Q: What does r2SCAN give for ordered InI0.5Cl0.5 in Amm2?
A: The ΔE_f is -0.7 eV/atom.

Q: What does r²SCAN+U give for Ca2FeO4 in Pnma?
A: The ΔE_f is -2.5 eV/atom.

Task: estimate the r2SCAN result for Fe2Ga3 in P4/m.
Answer: ΔE_f 0.0 eV/atom

Q: What does r²SCAN+rVV10 give for Br2HfS2 in C2/m?
A: The ΔE_f is -1.3 eV/atom.

Q: What does PBE give for CuEr2Ge4O12 in P-1?
A: The ΔE_f is -2.1 eV/atom.

Q: What does r2SCAN give for BaMg2(AsO4)2 in R-3?
A: The ΔE_f is -2.4 eV/atom.

Task: estimate the PBE result for InO2Y in P63/mmc.
Answer: ΔE_f -2.3 eV/atom

Q: What does r²SCAN+rVV10 give for β-O5V2 in P21/m?
A: The ΔE_f is -2.5 eV/atom.
In experiments on O5V2 (Pmmn), the formation enthalpy is -373 kcal/mol (298 K).

Q: What does r²SCAN+U give for F12Ni5 in C2/m?
A: The ΔE_f is -2.0 eV/atom.

Task: estimate the r2SCAN result for Li4MgNiSn2 in R3m.
Answer: ΔE_f -0.4 eV/atom

Task: estimate the r2SCAN result for LuNi3S4 in Pm-3n (no spin).
Answer: ΔE_f -0.9 eV/atom

Q: What does r2SCAN give for Ca2O6ReTi in P-1?
A: The ΔE_f is -2.8 eV/atom.